Calculated properties

Within r²SCAN+rVV10, TaZrSTe<sub>3</sub> (space group P3m1) is found to have a calculated band gap of 0.00 eV.
Within GGA-PBEsol, Cu<sub>2</sub>MnSn (space group Fm-3m) (spin arrangement: tetrahedral) is found to have a largest spin moment on one atom of 3.506 μB and a density of states within about 0.4 eV of the Fermi level of 0.451 states/eV per atom. In experiments on Cu2MnSn (Heusler, Fm-3m), the ordered moment is 4.1 μB (for Mn).
Within AM05, Ti2V2C3N (space group R-3m) is found to have a density of states within about 0.2 eV of the Fermi level of 0.459 states/eV per atom.
CuTi<sub>4</sub>Al<sub>5</sub> (space group P4/mmm) was studied in LDA (remark: doubtful: it includes the strain energy of another functional's geometry), where its formation energy equals -0.39 eV/atom.